Computed values

* α-quartz SiO2 (P3221), C on O's site, charge +1, spin 1/2, about C1 symmetry, nucleus: Si with 3 O at 1.61 to 1.64 Å and 1 C at 1.85 Å, 1.85 Å from the atom with the most spin: hybrid DFT (HSE06) (remark: this charge is never the stable one; the isotropic part lacks core polarization) ²⁹Si principal hyperfine coupling constant (smallest in magnitude) 28.0 MHz, middle principal silicon-29 HFC value by magnitude 34.7 MHz, largest-magnitude principal value of the ²⁹Si hyperfine tensor 37.7 MHz
* gaseous InBr3(NMe3): PBE0-D3(BJ) total dipole moment 6.13 D, HOMO level -8.01 eV, calculated HOMO–LUMO gap 6.21 eV, ZPE 330.6 kJ mol⁻¹, entropy at 298 K and standard pressure 482 J/(mol K), harmonic frequency of the strongest IR band 3035 cm-1
* amorphous Si3N4 with 4.3 NH2 and 4.3 NH per 100 Å² of surface, reaction N-H* + MoCl5 → N-MoCl4* + HCl at a full inhibitor layer of trichloro(propyl)silane (bound by Si(nPr)Cl3 + H* → SiC3H7Cl2* + HCl; 2.6 per nm²), 1.16 nm² cell, gas at 10 Pa: transition-state theory on rev-vdW-DF2//r²SCAN+rVV10 (remark: not checked against measurements; from a constrained structure, not a true saddle; its edge-sharing tetrahedra may be unusually reactive; one patch of a glass that a learned potential made; the slab has a lower form; with estimated vibrations) base-10 logarithm of the per-site net rate in s⁻¹ at 250 °C, assuming no competing reactions -14.6, base-10 logarithm of the per-site net rate in s⁻¹ at 400 °C, assuming no competing reactions -11.8, base-10 logarithm of the per-site net rate in s⁻¹ at 550 °C, assuming no competing reactions -10.0
* NiAl (Pm-3m), Cl on Al's site: PBEsol + defect scattering theory (remark: not checked against measurements) residual resistivity per atomic percent in the dilute limit 11.9 μΩ cm per at.%